Simulation summary

monoclinic gallia, vacancy on the oxygen sublattice paired with calcium replacing gallium (VO–CaGa), charge +2, spin 1/2, on the Ga site with 4 O at a mean 1.84 Å and the O site with 3 Ga at a mean 1.91 Å, about C1 symmetry, nucleus: O with 3 Ga at 1.85 to 1.99 Å, 2.58 Å from the atom with the most spin
functional: HSE06
oxygen-17 hyperfine interaction tensor eigenvalue closest to zero: -5.88 MHz
intermediate-magnitude principal value of the ¹⁷O hyperfine tensor: -5.95 MHz
largest-magnitude principal value of the ¹⁷O hyperfine tensor: -66.0 MHz
core spin-polarisation contribution to A_iso(¹⁷O): 17.0 MHz

rutile germanium oxide (P4₂/mnm, tetragonal), hydrogen interstitial paired with arsenic replacing germanium (Hᵢ–As(Ge)), charge +1, spin 1/2, about C1 symmetry, nucleus: O with 2 Ge at 1.87 to 1.92 Å and 1 As at 1.95 Å, 1.95 Å from the atom with the most spin
functional: HSE06
remark: this charge is never the stable one
oxygen-17 hyperfine interaction tensor eigenvalue closest to zero: -92.3 MHz
intermediate-magnitude principal value of the ¹⁷O hyperfine tensor: -92.9 MHz
largest-magnitude principal value of the ¹⁷O hyperfine tensor: -153 MHz
core spin-polarisation contribution to A_iso(¹⁷O): 15.2 MHz

rutile titania, nickel replacing titanium (NiTi), charge -2, spin 1, about D2h symmetry, nucleus: O with 2 Ti at 1.86 to 1.87 Å and 1 Ni at 2.05 Å, 2.05 Å from the atom with the most spin, mean of 4 alike
functional: HSE06
oxygen-17 hyperfine interaction tensor eigenvalue closest to zero: -15.1 MHz
intermediate-magnitude principal value of the ¹⁷O hyperfine tensor: -15.4 MHz
largest-magnitude principal value of the ¹⁷O hyperfine tensor: -26.5 MHz
core spin-polarisation contribution to A_iso(¹⁷O): 2.31 MHz

ordered Hf₀.₅Zr₀.₅O₂ (Pc, monoclinic), hydrogen interstitial paired with lanthanum replacing zirconium (Hᵢ–La(Zr)), polar orthorhombic phase, Hf and Zr in alternate (001) planes, charge -1, spin 1/2, about C1 symmetry, nucleus: O with 2 Hf at 2.13 to 2.19 Å and 2 Zr at 2.14 to 2.18 Å, 2.18 Å from the atom with the most spin
functional: HSE06
remark: this charge is never the stable one
oxygen-17 hyperfine interaction tensor eigenvalue closest to zero: 3.60 MHz
intermediate-magnitude principal value of the ¹⁷O hyperfine tensor: 4.67 MHz
largest-magnitude principal value of the ¹⁷O hyperfine tensor: -15.2 MHz
core spin-polarisation contribution to A_iso(¹⁷O): 3.69 MHz

ferroelectric orthorhombic hafnium dioxide, vacancy on the oxygen sublattice paired with magnesium replacing hafnium (VO–MgHf), charge -1, spin 1/2, on the O site with 3 Hf at a mean 2.10 Å, about C1 symmetry, nucleus: O with 4 Hf at 2.10 to 2.32 Å, 2.2 Å from the atom with the most spin
functional: HSE06
remark: the electron may be partly the host's own
oxygen-17 hyperfine interaction tensor eigenvalue closest to zero: -13.1 MHz
intermediate-magnitude principal value of the ¹⁷O hyperfine tensor: -13.4 MHz
largest-magnitude principal value of the ¹⁷O hyperfine tensor: -27.3 MHz
core spin-polarisation contribution to A_iso(¹⁷O): 2.99 MHz

monoclinic zirconium oxide (P2₁/c, monoclinic), titanium replacing zirconium paired with carbon replacing oxygen (TiZr–CO), charge -1, spin 1/2, on the O site with 4 Zr at a mean 2.21 Å, about C1 symmetry, nucleus: O with 1 Ti at 2.02 Å and 2 Zr at 2.06 to 2.13 Å, 2.74 Å from the atom with the most spin
functional: HSE06
remark: this charge is never the stable one
oxygen-17 hyperfine interaction tensor eigenvalue closest to zero: -4.41 MHz
intermediate-magnitude principal value of the ¹⁷O hyperfine tensor: -4.87 MHz
largest-magnitude principal value of the ¹⁷O hyperfine tensor: -11.6 MHz
core spin-polarisation contribution to A_iso(¹⁷O): 1.62 MHz

tetragonal SrTiO3 (I4/mcm), Al on Ti's site next to a vacancy of O, charge +2, spin 1/2, on the O site with 4 Sr and 2 Ti at a mean 2.49 Å, about C1 symmetry, nucleus: O with 1 Al at 1.85 Å, 1 Ti at 1.93 Å and 3 Sr at 2.74 to 2.85 Å, 2.64 Å from the atom with the most spin, mean of 2 alike
functional: HSE06
remark: some of the distortion may be the host's own
oxygen-17 hyperfine interaction tensor eigenvalue closest to zero: 1.43 MHz
intermediate-magnitude principal value of the ¹⁷O hyperfine tensor: 1.69 MHz
largest-magnitude principal value of the ¹⁷O hyperfine tensor: -6.01 MHz
core spin-polarisation contribution to A_iso(¹⁷O): 2.03 MHz

hafnon (hafnium orthosilicate), nitrogen replacing oxygen paired with boron replacing silicon (NO–BSi), charge -1, spin 1/2, about Cs symmetry, nucleus: O with 1 B at 1.50 Å and 2 Hf at 2.10 to 2.18 Å, 2.56 Å from the atom with the most spin, mean of 2 alike
functional: HSE06
oxygen-17 hyperfine interaction tensor eigenvalue closest to zero: -4.60 MHz
intermediate-magnitude principal value of the ¹⁷O hyperfine tensor: -4.72 MHz
largest-magnitude principal value of the ¹⁷O hyperfine tensor: -15.4 MHz
core spin-polarisation contribution to A_iso(¹⁷O): 2.59 MHz

bixbyite In2O3 (Ia-3), N on O's site next to Zn on In's site, charge +1, spin 1/2, on the In site with 6 O at a mean 2.19 Å, about C1 symmetry, nucleus: O with 1 Zn at 2.02 Å and 3 In at 2.13 to 2.24 Å, 3.16 Å from the atom with the most spin
functional: HSE06
oxygen-17 hyperfine interaction tensor eigenvalue closest to zero: -5.85 MHz
intermediate-magnitude principal value of the ¹⁷O hyperfine tensor: -6.01 MHz
largest-magnitude principal value of the ¹⁷O hyperfine tensor: -16.8 MHz
core spin-polarisation contribution to A_iso(¹⁷O): 2.79 MHz

α-aluminium oxide, ruthenium replacing aluminum (RuAl), charge +1, spin 1, about C1 symmetry, nucleus: O with 3 Al at 1.85 to 2.00 Å and 1 Ru at 1.96 Å, 1.96 Å from the atom with the most spin
functional: HSE06
oxygen-17 hyperfine interaction tensor eigenvalue closest to zero: 2.12 MHz
intermediate-magnitude principal value of the ¹⁷O hyperfine tensor: 3.32 MHz
largest-magnitude principal value of the ¹⁷O hyperfine tensor: -16.4 MHz
core spin-polarisation contribution to A_iso(¹⁷O): 3.84 MHz